Calculated properties

Calculations on the (100) GaIn₄AsSb₄ surface in No. 44 (9.0 Å film) with HSE06 hybrid DFT (remark: doubtful: it includes the strain energy of another functional's geometry) yield a surface energy γ of 0.43 J/m2.
With r2SCAN+rVV10, we obtain for the (110) Cr₅V₃ surface in No. 123 (8.1 Å film) a surface energy γ of 3.61 J/m2.
Calculations on the (100) GaZn₃Ba surface in No. 107 (9.0 Å film) with HSE06 hybrid DFT (remark: doubtful: it includes the strain energy of another functional's geometry) yield a surface energy γ of 0.72 J/m2.
With HSEsol, we obtain for the (110) MoTi₄ surface in No. 87 (10.1 Å film) (remark: doubtful: it includes the strain energy of another functional's geometry) a surface energy γ of 1.85 J/m2.
Calculations on the (11-20) PdMg₃ surface in No. 194 (4.6 Å film) with SevenNet-0 (machine-learned potential) yield a surface energy γ of 0.67 J/m2.
With r2SCAN meta-GGA, we obtain for the (001) CuLaGe₂ surface in No. 63 (6.3 Å film) a surface energy γ of 1.07 J/m2.
With DFT (PBEsol), we obtain for the (100) Al₂GaV₅ surface in No. 139 (5.5 Å film) a surface energy γ of 2.16 J/m2.
With DFT-LDA, we obtain for the (11-20) ScPo surface in No. 194 (6.0 Å film) a surface energy γ of 0.61 J/m2.
Calculations on the (010) surface of Li2UTe3 in C2/m (12.7 Å film) with r2SCAN meta-GGA (remark: doubtful: it includes the strain energy of another functional's geometry) yield a surface energy γ of 0.58 J/m2.
Calculations on the (110) GaInNAs surface in No. 26 (16.4 Å film) with DFT-LDA (remark: doubtful: it includes the strain energy of another functional's geometry) yield a surface energy γ of 0.75 J/m2.
With EAM (force field), we obtain for the (11-20) Mo₄W₃Ta₂ surface in No. 164 (6.7 Å film) a surface energy γ of 2.31 J/m2.
Calculations on the (110) surface of VSnS4 in Imma (4.9 Å film) with r2SCAN+rVV10 (remark: doubtful: it includes the strain energy of another functional's geometry) yield a surface energy γ of 0.40 J/m2.
With DFT-LDA, we obtain for the (11-20) α-Zr₂N₂S surface (3.6 Å film) (remark: doubtful: it includes the strain energy of another functional's geometry) a surface energy γ of 1.76 J/m2.
Calculations on the (100) surface of La2TaN3O in Immm (9.9 Å film) with r2SCAN meta-GGA yield a surface energy γ of 1.39 J/m2.
Calculations on the (001) surface of YbBr2 in Pbcn (10.8 Å film) with HSE06 hybrid DFT yield a surface energy γ of 0.26 J/m2.
With rMS-RPBEl, we obtain for the (010) Pt₂FeZr₅ surface in No. 55 (10.3 Å film) (remark: doubtful: it includes the strain energy of another functional's geometry) a surface energy γ of 1.65 J/m2.